First-principles data

| Crystal | System | Method | Remark | Result |
|---|---|---|---|---|
| gas-phase formation of SiH3SiCl3 and SiCl3N(CH3)2 from SiH3N(CH3)2 and Si2Cl6 by silylation | - | ωB97X-D3(BJ) | - | entropy change of the reaction at 298 K and 1 bar 14.6 J/(mol K); ZPE contribution to the enthalpy of reaction -0.1 kJ/mol |
| gas-phase reaction MoCp2 + C6H5OH → MoH(OC6H5)Cp2 | second reactant: a molecular model of a phenolic hydroxyl; surface modeled: an oxidised carbon mask, or a resist | ωB97X-D3(BJ) | - | entropy change of the reaction at 298 K and 1 bar -200.3 J/(mol K); ZPE contribution to the enthalpy of reaction 6.4 kJ/mol |
| the gas-phase reaction RuCp2 + Si(OCH3)(OSiH3)3 → Ru(CH3O)Cp + Si(OSiH3)3(cyclo[CHCHCHCHCH]) | second reactant: a molecular model of a methoxy group; surface modeled: silica | ωB97X-D3(BJ) | - | entropy change of the reaction at 298 K and 1 bar 34.5 J/(mol K); ZPE contribution to the enthalpy of reaction -4.7 kJ/mol |
| gas-phase reaction Li(C5Me5) → Li + C5Me5 | - | PBE0-D3(BJ) | not checked against measurements | entropy change of the reaction at 298 K and 1 bar 137 J/(mol K) |
| gas-phase reaction WO(OH)2Cl2 + H2O → WO(OH)3Cl + HCl | - | ωB97X-D3(BJ) | - | entropy change of the reaction at 298 K and 1 bar -2.3 J/(mol K); ZPE contribution to the enthalpy of reaction -7.1 kJ/mol |
| gas-phase ligand-exchange reaction Ti(CH3)3Cl + Al(CH3)3 → Ti(CH3)4 + Al(CH3)2Cl | - | ωB97X-D3(BJ) | - | entropy change of the reaction at 298 K and 1 bar -3.2 J/(mol K); ZPE contribution to the enthalpy of reaction -2.8 kJ/mol |
| gas-phase protolysis Al(CH3CH(CH3)O)(CH3)I + HI → Al(CH3CH(CH3)O)I2 + CH4 | - | ωB97X-D3(BJ) | - | entropy change of the reaction at 298 K and 1 bar -15.2 J/(mol K); ZPE contribution to the enthalpy of reaction 12.2 kJ/mol |
| gas-phase reaction W(CH3O)2Br3 + CH3OH → W(CH3O)3Br2 + HBr | - | ωB97X-D3(BJ) | - | entropy change of the reaction at 298 K and 1 bar -16.9 J/(mol K); ZPE contribution to the enthalpy of reaction -10.7 kJ/mol |
| gas-phase reaction Ru(dmpd)2 + Si(NH2)4 → Ru(dmpd)(NH2) + Si(NH2)3(CH(C(CH2)(CH3))2) | second reactant: a molecular model of an amino group; surface modeled: silicon nitride; dmpd: 2,4-dimethylpentadienyl | ωB97X-D3(BJ) | - | entropy change of the reaction at 298 K and 1 bar 78.7 J/(mol K); ZPE contribution to the enthalpy of reaction -9.0 kJ/mol |
| gas-phase protolysis Rh(acac)(cod) + (CH3)2NNH2 → Rh(CH3N(CH3)NH)(cod) + Hacac | Hacac: acetylacetone (enol), acac: acetylacetonate, cod: 1,5-cyclooctadiene | ωB97X-D3(BJ) | - | entropy change of the reaction at 298 K and 1 bar 12.3 J/(mol K); ZPE contribution to the enthalpy of reaction -3.6 kJ/mol |
| gas-phase ligand-exchange reaction Mo(CH3)F5 + Al(CH3)3 → Mo(CH3)2F4 + Al(CH3)2F | - | ωB97X-D3(BJ) | - | entropy change of the reaction at 298 K and 1 bar 7.1 J/(mol K); ZPE contribution to the enthalpy of reaction 2.6 kJ/mol |
| gas-phase formation of Ru(SiCl3)F4 and SiCl3F from RuF5 and Si2Cl6 by silylation | - | ωB97X-D3(BJ) | a species has a lower, rearranged form | entropy change of the reaction at 298 K and 1 bar 7.7 J/(mol K); ZPE contribution to the enthalpy of reaction 0.9 kJ/mol |